Calculated properties

a free-standing (101) film of 8 cation layers cut from polar orthorhombic (Pca21) ZrO2, polar axis c, with 1 × (O replaced by 2 Cl) on each face per 37 Å² cell, faces named by its polarization as cut / one-shot HSE06 on r²SCAN+rVV10 orbitals and geometries (remark: not checked against measurements; the film left that phase as it relaxed, and what it became depends on the search; the bare film is only metastable) / ΔE per O → 2 Cl exchange vs. the bare slab (HCl in, H2O out, negative if favorable) -3.082 eV
polar o-phase (Pca21) Hf0.5Zr0.5O2 (101) film with 8 layers of metal ions and vacuum on both sides, polar direction c, Hf/Zr/Hf/Zr plane sequence, 1×2 slab cell, O²⁻ addition (positive face) and removal (negative face), 1 of each per 74 Å² cell / PBEsol on r²SCAN+rVV10 geometries (remark: not checked against measurements; the bare film is only metastable) / energy of the modified slab minus that of the bare slab, per pair of charges added to the faces -1.218 eV
polar o-phase (Pca21) HfO2 (011) film with 8 layers of metal ions and vacuum on both sides, c as polar axis, positive polar surface decorated with Cl⁻ and negative one with H⁺, areal density 1 per 37 Å² each / r²SCAN on r²SCAN+rVV10 geometries (remark: not checked against measurements; the bare film is only metastable) / formation energy per pair of surface charges from the clean film and HCl (negative when energetically favoured) -3.365 eV